According to r²SCAN+U, BaSm2CoO5 (space group No. 44) has a formation energy of -3.1 eV/atom.

Measurements on Ga2Se3 (cubic, F-43m) find a formation enthalpy of -408.8 kJ/mol, or -0.8474 eV/atom (298 K). At the optB86b-vdW level, β-Ga2Se3 (space group Cc) shows a formation energy of -0.6 eV/atom.

Experimentally, BiOBr (P4/nmm) has a formation enthalpy of -297 kJ/mol. At the rev-vdW-DF2 level, matlockite-type bismuth oxide bromide shows a formation energy of -1.2 eV/atom.

According to DFT-r2SCAN, CeCu2In (space group Fm-3m) has a formation energy of -0.3 eV/atom.

When SnO (tetragonal, P4/nmm) is measured, the formation enthalpy is -286 kJ/mol, or -1.48 eV/atom. According to r²SCAN+rVV10, SnO (stannous oxide) (space group No. 63) has a formation energy of -1.2 eV/atom.

According to DFT-r2SCAN, TlY5Te4 (space group I4/m) has a formation energy of -1.4 eV/atom.

According to DFT-r2SCAN, Mg3HfPt4 (space group No. 51) has a formation energy of -1.0 eV/atom.

According to DFT-r2SCAN, NaCd (space group No. 227) has a formation energy of -0.1 eV/atom.